- ZnO (P63mc) with Mo on 6.25% of the Zn sites (2.6×10²¹ cm⁻³), periodic array of neutral dopants, at the undoped r2SCAN lattice, no spin-orbit coupling: HSE06 on r²SCAN geometries (remark: not checked against measurements; its carriers are neither clearly free nor bound) theoretical mean energy of the majority-spin Mo d level in the gap (above the valence band edge) 1.55 eV, theoretical bottom of the majority-spin Mo d level in the gap (above the valence band edge) 1.47 eV, theoretical top of the majority-spin Mo d level in the gap (above the valence band edge) 1.64 eV, filling of the majority-spin Mo d level in the gap 100 %, share on Mo of the majority-spin Mo d level in the gap 74 %
- substitutional Mg on the Mo site in freestanding 2H-MoTe2 monolayer: hybrid DFT (HSE06) (remark: a charge is only barely stable) most stable charge state for E_F at midgap -1 e, largest stable q (signed) 0.00 e, q_min (stable charge states) -2 e
- reaction SiBr3I* → SiBr3* + I* on Si-terminated ZrSi2(021) (axes c < a < b): RPBE//rev-vdW-DF2 (remark: not checked against measurements) reaction energy relative to isolated adsorbed species, without coadsorbate interactions -1.30 eV
- addition channel of the gas-phase MoO2Cl2 + CH3OH reaction leading to MoO(CH3O)(OH)Cl2: r²SCAN-D4//ωB97X-D3(BJ) (remark: not checked against measurements) activation enthalpy ΔH‡ at 298 K for the singlet pathway from isolated reactants 43.4 kJ mol⁻¹
- am-InGaZnO4, 24 Ga atoms, pristine, quenched model 3: r²SCAN with semicore states (remark: such values missed their lab check; a learned potential made the glass) mean absolute C_Q(⁷¹Ga) (all sites) 17.8 MHz, average absolute nuclear quadrupole coupling constant (C_Q) of ⁷¹Ga for the 20 sites with 4-fold oxygen coordination 18.0 MHz, average absolute nuclear quadrupole coupling constant (C_Q) of ⁷¹Ga for the 4 sites with 5-fold oxygen coordination 16.9 MHz
- clean (111) surface of copper, reaction SiH3(NSi2H6) → SiH3* + NSi2H6*, 0.88 nm² supercell: RPBE//r²SCAN+rVV10 (remark: r2SCAN+rVV10 missed its lab check on barriers) activation barrier from the adsorbed state 1.01 eV, E_TS − E(separated reactants) 2.05 eV
- a-In–Ga–Zn–O with cation ratio In:Ga:Zn = 2:1:1, O atom (bonded to 2 In, 1 Ga and 1 Zn at 1.87 to 2.59 Å), pristine, quenched model 7: r²SCAN with semicore states (remark: such values missed their lab check; a learned potential made the glass) ¹⁷O QCC (C_Q) -2.85 MHz
- Si(100)-(2×1) with Cl-Si-Si-Cl surface dimers (one Cl per dimer atom), PH3 adsorbed, 1.18 nm² supercell, gas pressure 10 Pa: transition-state theory on HSE06-D3(BJ)//r²SCAN+rVV10 (remark: not checked against measurements) common logarithm of the fraction of sites occupied by the intact molecule at equilibrium at 250 °C, disregarding reactions -8.1
- clean (0001) surface of ruthenium, tricarbonyl(trimethylenemethane)ruthenium adsorbed on a full inhibitor layer of benzenethiol (bound by PhSH → C6H5* + S* + ½ H2; 1.9 per nm²), less one molecule per cell,, 1.57 nm² supercell, gas pressure 10 Pa: transition-state theory on r²SCAN+rVV10 (remark: not checked against measurements; with estimated vibrations) common logarithm of the fraction of sites occupied by the intact molecule at equilibrium at 250 °C, disregarding reactions 0.0
- amorphous In-Zn-O with In:Zn = 1:1, O atom (bonded to 3 In and 1 Zn; 3.06 Å from the defect) at interstitial H (charge +1; as a hydroxyl; nearest metals Zn at 2.3 Å, Zn at 2.5 Å, In at 2.6 Å, Zn at 2.9 Å and In at 2.9 Å): DFT (r2SCAN) (remark: such values missed their lab check; a learned potential made the glass) ¹⁷O QCC (C_Q) 2.87 MHz, EFG tensor asymmetry 0.63
- gaseous c-C4H7F, name: fluorocyclobutane: ωB97M-V//ωB97X-D3(BJ) carbon 2p content of the orbital vacated by vertical electron removal 58 %, hydrogen 1s content of the orbital vacated by vertical electron removal 21 %, fluorine 2p content of the orbital vacated by vertical electron removal 17 %, hole-orbital RMS radius (vertical ionisation) 1.7 Å
- amorphous Al2O3 with 7.2×10¹⁴ OH/cm², MoOCl4 adsorbed on a full inhibitor layer of butylphosphonic acid (bound by BuPO3H2 + OH* → PC4H10O3* + H2O; 5.4 per nm²), less one molecule per cell,, 1.11 nm² supercell, gas pressure 10 Pa: transition-state theory on HSE06-D3(BJ)//r²SCAN+rVV10 (remark: not checked against measurements; one patch of a glass that a learned potential made; the reference layer relaxed to a lower form; the slab has a lower form; with estimated vibrations) common logarithm of the fraction of sites occupied by the intact molecule at equilibrium at 400 °C, disregarding reactions -5.8